| formula | space group | method | volume [Å³/atom] |
|---|---|---|---|
| MgPb3Sn2Te6 | C2/m | PET-OMAD-S (machine-learned potential) | 31 |